First-principles data

Task: estimate the B1WC result for ZrSn2S4Se2 (P3m1, No. 156) (at 2 gigapascals).
Answer: calculated bandgap energy 1.3 eV

Task: estimate the PBEsol+D3 result for AgCu2SbTe4 (I-42m, No. 121) (biaxial ε_∥ = -0.75%, (110) plane).
Answer: calculated bandgap energy 0.0 eV

Q: What does HSEsol give for Rh2In2Sn (P-3m1, No. 164) (biaxial ε_∥ = -1.5%, (0001) plane)?
A: The calculated bandgap energy is 0.0 eV.

Q: What does GGA-PBEsol give for Mg3Sc3Zn2Al (P-62m, No. 189) (lattice fixed to that of Mg3Y3Zn2Al)?
A: The calculated bandgap energy is 0.0 eV.

Q: What does HSE give for BaTa2O6 (P-31m) (+1.5% biaxial strain in the (11-20) plane)?
A: The calculated bandgap energy is 5.9 eV.
In the lab, unstrained BaTa2O6 (orthorhombic) shows a band gap of 4.1 eV.

Q: What does DD-PBE0 give for BaBi2Al2O7 (R32, No. 155) (biaxially strained by +1.5% in the (0001) plane, cell otherwise fixed)?
A: The calculated bandgap energy is 5.8 eV.

Q: What does r²SCAN+rVV10 give for ZrTiSnS6 (P3m1, No. 156) (under uniaxial strain of -2% in the [11-20] direction)?
A: The calculated bandgap energy is 0.6 eV.

Task: estimate the HISS result for Sr2SnTe3 (C2/m, No. 12).
Answer: calculated bandgap energy 2.0 eV